| Compound | Space group | Method | Result |
|---|---|---|---|
| MgAg2CaF6 | P2_1/c, no. 14 | r2SCAN | average Ag vibrational frequency ωav 80 cm⁻¹; average Ca vibrational frequency ωav 242 cm⁻¹; average Mg vibrational frequency ωav 345 cm⁻¹; average F vibrational frequency ωav 251 cm⁻¹ |
| AlBa3S4Br | Pnma, no. 62 | r2SCAN+rVV10 | average Ba vibrational frequency ωav 84 cm⁻¹; average Al vibrational frequency ωav 356 cm⁻¹; average S vibrational frequency ωav 209 cm⁻¹; average Br vibrational frequency ωav 95 cm⁻¹ |